DFT results

PBE predicts that SnMo3V3Si in R3, rhombohedral has a compression modulus of 206 GPa.
r2SCAN predicts that Mn2VSe3 in R3m has a magnetization M of 0.50 μB/atom.
r2SCAN predicts that Ti2Sr4Sb2O11 in I4/m, tetragonal has an E_f of -2.79 eV atom⁻¹.
r2SCAN gives NbTi2MgN5 in Cm, monoclinic a magnetization M of 0.00 μB/atom.
r2SCAN+rVV10 predicts that MgBF6H in Cmme, orthorhombic (orbitals: B F H Mg) has a Mg s-projected share of the highest occupied states of the isolated monolayer of 0.0 %, a relative B-s weight at the conduction band edge of the isolated layer of 2 %, a B p-projected share of the lowest unoccupied states of the isolated monolayer of 1 %, a relative F-s weight at the conduction band edge of the isolated layer of 18 %, a F p-projected share of the lowest unoccupied states of the isolated monolayer of 3 % and a relative H-s weight at the conduction band edge of the isolated layer of 17 %.
r2SCAN+rVV10 predicts that Ba2CrP2 in Ibam has a magnetization M of 0.00 μB/atom.
r2SCAN predicts that KPd2P2 in I4/mmm has a magnetization M of 0.00 μB/atom.
r2SCAN gives bismuth orthoborate in P6322, hexagonal an E_f of -1.95 eV atom⁻¹.
PBEsol+DMFT at 600 K, paramagnetic predicts that FeNiLiO4 in P2/m, monoclinic (double counting: following, kelvin: 600) has an Eg (DMFT, paramagnetic) of 0.4 eV, a max. long-lived local moment mz (DMFT, PM phase) of 4.7 μ_B and a largest equal-time local moment ⟨m_z²⟩^(1/2) from dynamical mean-field theory (DMFT) of 4.70 μ_B.
r2SCAN+rVV10 with independent particles and HSE06's gap, where absorption reaches 1 per μm predicts that BeLiN in P21/c, monoclinic (gap: HSE06, wavelength: 589, thickness: 500) (remark: by direct transitions alone, 0.84 eV above the indirect gap) has an optical absorption edge taken at α = 1 μm⁻¹ of 4.72 eV.
HSE06 gives CaNa2GeO4 in I-42m, tetragonal a calculated min. direct gap of 4.84 eV.
r2SCAN+rVV10 predicts that MnSn2Te3 in P4/nmm has a magnetization M of 0.00 μB/atom.
r2SCAN+D4 gives CuCl2 in C2/c an E_f of -0.74 eV atom⁻¹. In experiments on CuCl2 (C2/m), the formation enthalpy is -220.1 kJ/mol (298 K).
PBE gives praseodymium oxide bromide in P4/nmm, tetragonal an E_f of -2.82 eV atom⁻¹.
PBE predicts that K2SiH6 in P-3m1 has a magnetization M of 0.00 μB/atom.
r2SCAN+rVV10 predicts that anti-Ruddlesden-Popper Ca4Sb2O in I4/mmm has a volumetric mass density of 3.95 g/cm^3, a ΔE vs. competing phases of -84 meV atom⁻¹ and a cohesive energy of 4.35 eV atom⁻¹.
r2SCAN+D4 predicts that diarsenic trioxide in P4122, tetragonal has a calculated band gap of 1.73 eV. Measurements on As2O3 (phase not stated) find a band gap of 4.0 eV (approximate value).
r2SCAN gives NeVOF2 in P4mm a volumetric mass density of 3.63 g/cm^3 and a cohesive energy of 4.21 eV atom⁻¹.
r2SCANh predicts that BiLuBa2O6 in R-3, rhombohedral has a calculated min. direct gap of 3.50 eV, a volumetric mass density of 8.15 g/cm^3 and a ΔE vs. competing phases of -106 meV atom⁻¹.
r2SCAN+rVV10 predicts that caesium tetraiodoaluminate in I41/amd, tetragonal has a magnetization M of 0.00 μB/atom.
PBE gives half-Heusler MgAuSn in F-43m a compression modulus of 67 GPa.
r2SCAN+rVV10 predicts that AgZr3Se6 in P31m (no spin) has a volume per atom of 26.2 Å^3/atom.
HSEsol gives Pt5K10Cl24 in P4/mmm, tetragonal a magnetization M of 0.00 μB/atom.
r2SCAN predicts that ScAuGe in F-43m has an E_f of -0.78 eV atom⁻¹.
r2SCAN predicts that W2BaNaO6 in P4/mmm, tetragonal (remark: the magnetic order is undecided) has a largest atomic magnetic moment of 0.14 μ_B, a net magnetization of 0.00 T, a magnitude of the spin polarisation of the Fermi-level density of states of 0.0 % and a magnetic energy difference ΔE = E_other − EFM (lowest-energy other order) of -1.5 meV per magnetic atom.
r2SCAN+U gives HfFeO3 in Pnma, orthorhombic a volumetric mass density of 8.15 g/cm^3 and a ΔE vs. competing phases of 81 meV atom⁻¹.
HSE06 gives Hg2NaCsS3 in Pmm2, orthorhombic a calculated min. direct gap of 1.66 eV.
r2SCAN+U gives TcNiAc2O6 in P21/c, monoclinic a volume per atom of 12.9 Å^3/atom.
PBEsol+DMFT at 600 K, paramagnetic gives CoKO2 in P4/nmm, tetragonal (double counting: following, kelvin: 600) an Eg (DMFT, paramagnetic) of 2.6 eV, a max. long-lived local moment mz (DMFT, PM phase) of 3.6 μ_B and a largest equal-time local moment ⟨m_z²⟩^(1/2) from dynamical mean-field theory (DMFT) of 3.68 μ_B.
r2SCAN+rVV10 gives MnTl2O4 in P-3m1, trigonal a magnetization M of 0.00 μB/atom.
r2SCAN gives AlCoLi2S4 in P2/c, monoclinic a magnetization M of 0.00 μB/atom.
r2SCAN predicts that Sn3Ni3Sr2O12 in C2, monoclinic has a largest atomic magnetic moment of 1.63 μ_B, a net magnetization of 0.00 T and a magnetic energy difference ΔE = E_other − EFM (lowest-energy other order) of -2 meV per magnetic atom.